DFT results

| formula | system | functional | remark | thermodynamic charge-state transition energy (+1/0) measured from the valence band top of 4H-SiC [eV] | depth of the +1/0 charge transition level below the conduction band edge of 4H-SiC [eV] | thermodynamic transition level ε(+1/0) relative to the valence band maximum of amorphous SiO$_{2}$ [eV] | trap level (+1/0) below E$_{C}$ of a-SiO$_{2}$ [eV] |
|---|---|---|---|---|---|---|---|
| interstitial hydrogen near the interface between nitrided SiO$_{2}$ and 4H-SiC(11$\bar{2}$0) | 1.4 Å into the amorphous SiO2 from interface 1, bonded to 1 N at charge +1, bonded to 1 Si at charge -1 | HSE06 | one site in one model; one charge is only metastable; the H stays a proton, with its electrons on the stack's own atoms; its depth differs with its charge; this method missed its lab check | 3.57 | -0.44 | 6.12 | 1.36 |